First-principles data

## AgAl (1 0 0) surface (No. 123), 12.8 Å thick
r2SCAN results
work function: 4.13 eV

## Hf3BSe3 (0 1 0) surface (No. 11), 5.3 Å thick
SevenNet-l3i5 (machine-learned potential) results
surface energy: 1.23 J/m²

## La2Rh2Au (1 0 0) surface (No. 127), 11.1 Å thick
HSE06 results
density of states within about 0.2 eV of the Fermi level: 0.352 states/eV per atom

## LaMo2Si2C (P4/mmm), Sn substituting for Si, 1 in 8
WC results
density of states within about 0.4 eV of the Fermi level: 0.548 states/eV per atom

## Sc3Ga4Ge2 (P-62m)
r2SCAN results
density of states within about 0.2 eV of the Fermi level: 0.391 states/eV per atom

## Na2TlPS4 (1 0 0) surface (No. 121), 7.0 Å thick
r²SCAN+rVV10 results
theoretical smallest direct gap: 2.895 eV

## MnSi2 (0 0 1) surface (No. 139), 3.7 Å thick
HISS results
theoretical band gap: 0.00 eV

## CaO4Cl2 (Ccce), sheet, 1 layer
HSE06+D3 results
mean distance to the nearest neighbour: 1.681 Å
height between the outermost atoms: 4.267 Å
lattice constant a: 5.697 Å

## Cs2CuAuCl6 (1 0 0) surface (No. 139), 10.7 Å thick
HSE06 results
ionization potential: 6.51 eV

## LiLa2FeO6 (No. 148), Ti at the La position (Ti_{La}), on 1 of 8 sublattice sites
PBEsol results
remark: not the ground state
substitution energy: 1.95 eV

## HfRhSi (Pnma), (001) surface, 11.1 Å film
HSE06 results
density of states within about 0.2 eV of the Fermi level: 0.593 states/eV per atom

## Hf2Zr3N4 (10-10) surface (No. 164), 8.3 Å thick
HSE06 results
theoretical band gap: 0.00 eV